* α-AlF3, (11-20) surface, ligand transfer F* + Si(CH3)4 → CH3* + SiF(CH3)3, which hands CH3 to a top Al atom (originally bonded to 5 F), surface unit cell of 1.39 nm²: HSE06-D3(BJ)//r2SCAN+rVV10 (remark: not checked against measurements) lowest bound-state energy found, referenced to the separated reactants -1.26 eV, reaction energy from the deepest bound state found to the separated products 1.43 eV
* ScF3(100), fivefold site, ligand transfer F* + AlCl(CH3)2 → Cl* + AlF(CH3)2, which hands Cl to a top Sc atom (originally bonded to 5 F; already with 1 Cl in place of as many F), surface unit cell of 1.62 nm²: r2SCAN+rVV10 (remark: not checked against measurements) lowest bound-state energy found, referenced to the separated reactants -2.50 eV
* amorphous-phase HfF4, ligand transfer F* + Ga(CH3)3 → CH3* + GaF(CH3)2, which hands CH3 to a top Hf atom (originally bonded to 6 F), surface unit cell of 1.39 nm²: RPBE//r2SCAN+rVV10 (remark: not checked against measurements; one site of one small amorphous model) lowest bound-state energy found, referenced to the separated reactants 0.41 eV, reaction energy from the deepest bound state found to the separated products 0.43 eV
* GaF3(01-12) at its fivefold site, ligand transfer F* + BBr3 → Br* + BFBr2, which hands Br to a top Ga atom (originally bonded to 5 F), 2.01 nm² cell: RPBE//r2SCAN+rVV10 (remark: not checked against measurements) lowest bound-state energy found, referenced to the separated reactants -0.93 eV, reaction energy from the deepest bound state found to the separated products 0.10 eV